DFT results

HSE06 predicts that the (101) surface of Ta5Rh4Pt in P4/mmm (11.2 Å film) has an electronic DOS in a window of about ±0.2 eV centered on the Fermi energy of 0.578 states/eV per atom. PBEsol predicts that hexagonal Pt3V in P63/mmc has an electronic DOS in a window of about ±0.2 eV centered on the Fermi energy of 1.216 states/eV per atom, a max. atomic spin moment m_s of 0.000 μB and a spin polarization near the Fermi level of 15.38 %. When Pt3V (phase not stated) is measured, the ordered moment is 1 μB (for V, 1.7 K, atomically ordered). PBEsol gives tetragonal Ga2ZnMn5 in I4/mmm (remark: doubtful) an electronic DOS in a window of about ±0.2 eV centered on the Fermi energy of 0.626 states/eV per atom, a spin polarization near the Fermi level of -57.97 %, a Voigt–Reuss–Hill shear modulus of 83.63 GPa, a Young's modulus (Voigt–Reuss–Hill average) of 211.5 GPa, a single-crystal elastic constant C11 of 222.9 GPa and a single-crystal elastic constant C12 of 108.8 GPa. LDA gives the (10-10) surface plane of hexagonal Ga6ScY2 in P6/mmm (19.0-Å-thick slab) an electronic DOS in a window of about ±0.2 eV centered on the Fermi energy of 0.514 states/eV per atom. rMS-RPBEl predicts that the (110) surface of Y2PtIn in P4/mmm (5.0 Å film) has an electronic DOS in a window of about ±0.2 eV centered on the Fermi energy of 0.863 states/eV per atom. r²SCAN predicts that the (010) surface plane of orthorhombic GaSc2Te in Cmcm (11.0-Å-thick slab) has an electronic DOS in a window of about ±0.2 eV centered on the Fermi energy of 0.768 states/eV per atom. WC predicts that the (0001) surface plane of hexagonal elemental manganese in P63/mmc (9.9-Å-thick slab) has an electronic DOS in a window of about ±0.2 eV centered on the Fermi energy of 1.141 states/eV per atom. LDA predicts that the (10-10) surface plane of hexagonal Al3Ni2CoZr3 in P-62m (5.9-Å-thick slab) has an electronic DOS in a window of about ±0.2 eV centered on the Fermi energy of 1.062 states/eV per atom. r²SCAN predicts that Y2Sc3 in I4/mmm has an electronic DOS in a window of about ±0.2 eV centered on the Fermi energy of 1.752 states/eV per atom. r²SCAN predicts that a slab model of the (001) surface of In8Mg (~10 Å thick, outermost In replaced by Al) (remark: doubtful) has an electronic DOS in a window of about ±0.2 eV centered on the Fermi energy of 0.359 states/eV per atom. PBEsol predicts that the (10-11) surface plane of rhombohedral Cu2Ni2Ru in R-3m (8.8-Å-thick slab) has an electronic DOS in a window of about ±0.2 eV centered on the Fermi energy of 1.185 states/eV per atom. HSE06 gives the (001) surface plane of orthorhombic AlGa5Mg6 in Immm (6.4-Å-thick slab) (remark: doubtful) an electronic DOS in a window of about ±0.2 eV centered on the Fermi energy of 0.274 states/eV per atom.